| Crystal | Space group | Theory | Result |
|---|---|---|---|
| Ca4Sb2N | I4/mmm | r²SCAN+rVV10 | shortest Ca–N distance 2.38 Å; shortest Ca–Sb distance 3.20 Å |
| Sb₃AsS₆ | Cmc2₁ | r²SCAN+rVV10 | shortest As–S distance 2.26 Å; shortest Sb–S distance 2.48 Å |
| Mg16HfAl12 | R3m | r²SCAN | shortest Al–Al distance 2.64 Å; shortest Mg–Al distance 2.81 Å; shortest Mg–Mg distance 3.01 Å; shortest Mg–Hf distance 3.02 Å |
| K₂DySbTe₄ | P2/m | r²SCAN+rVV10 | shortest Dy–Te distance 3.09 Å; shortest Sb–Te distance 3.09 Å; shortest K–Te distance 3.49 Å |
| AlTa₄Te₆Se₂ | Imm2 | r²SCAN+rVV10 | shortest Ta–Se distance 2.51 Å; shortest Al–Te distance 2.60 Å; shortest Ta–Te distance 2.72 Å |
| YCuHfS4 | Imma | r²SCAN | shortest Cu–S distance 2.31 Å; shortest Hf–S distance 2.54 Å; shortest Y–S distance 2.69 Å |
| C₁₄H₂₀CoCuN₄O₁₂ | P-1 | r²SCAN+rVV10 | shortest H–O distance 0.98 Å; shortest N–H distance 1.02 Å; shortest H–C distance 1.09 Å; shortest C–O distance 1.24 Å; shortest N–Cu distance 2.01 Å; shortest Co–O distance 2.02 Å |
| TlPbYF₆ | P4₂nm | r²SCAN | shortest Y–F distance 2.18 Å; shortest Pb–F distance 2.43 Å; shortest Tl–F distance 2.63 Å |
| NaAg₅F₈ | C2 | r²SCAN | shortest Ag–F distance 2.13 Å; shortest Na–F distance 2.31 Å |
| YNi₂In₅ | Immm | r²SCAN | shortest Ni–In distance 2.54 Å; shortest Y–Ni distance 3.31 Å |
| C₁₅H₁₀Br₂O | P-1 | r²SCAN+rVV10 | shortest H–O distance 0.97 Å; shortest C–H distance 1.07 Å; shortest C–C distance 1.20 Å; shortest C–O distance 1.43 Å; shortest C–Br distance 1.90 Å |
| Hf₂Ti₃Bi₂ | C2/m | r²SCAN | shortest Ti–Bi distance 2.85 Å; shortest Hf–Ti distance 2.96 Å |
| BiFeSe | P21/c | r²SCAN | shortest Fe–Se distance 2.42 Å; shortest Bi–Fe distance 2.80 Å |
| K3CdH5 | I4/mcm | r²SCAN | shortest Cd–H distance 1.82 Å; shortest K–H distance 2.69 Å |
| Sr₂Pd₄AgSb₃ | P-4m2 | r²SCAN | shortest Pd–Sb distance 2.60 Å; shortest Pd–Ag distance 2.69 Å; shortest Sr–Pd distance 3.52 Å |
| Ti₄Nb₂In | C2/m | r²SCAN | shortest Nb–Nb distance 2.82 Å; shortest Ti–Nb distance 2.83 Å; shortest Ti–Ti distance 2.84 Å; shortest In–In distance 2.87 Å |
| RhV₂Te₆ | C2/m | r²SCAN+rVV10 | shortest V–Te distance 2.56 Å; shortest Rh–Te distance 2.70 Å |
| Pt₂AsO₆ | P4₂/mnm | r²SCAN | shortest As–O distance 1.90 Å; shortest Pt–O distance 2.01 Å |
| Ca₂Pd₃Sn | R-3m | r²SCAN | shortest Pd–Sn distance 2.71 Å; shortest Ca–Pd distance 3.12 Å |
| nickel(II) diselenite (NiSe₂O₅) | C2/c | r²SCAN+U | shortest Se–O distance 1.66 Å; shortest Ni–O distance 2.06 Å |
| Ta₄Cu₃ | P6/mmm | r²SCAN | shortest Ta–Ta distance 2.45 Å; shortest Cu–Cu distance 2.46 Å |
| europium borohydride (Eu(BH₄)₂) | Fdd2 | r²SCAN | shortest B–H distance 1.22 Å; shortest Eu–H distance 2.44 Å |
| Zr₃RhAu₂Zn₃ | P-62m | r²SCAN | shortest Rh–Zn distance 2.68 Å; shortest Au–Zn distance 2.70 Å; shortest Zr–Rh distance 2.75 Å |
| ordered NbSeI₀.₅Br₀.₅ | Imm2 | r²SCAN+rVV10 | shortest Nb–Se distance 2.50 Å; shortest Nb–Br distance 2.83 Å; shortest Nb–I distance 3.01 Å |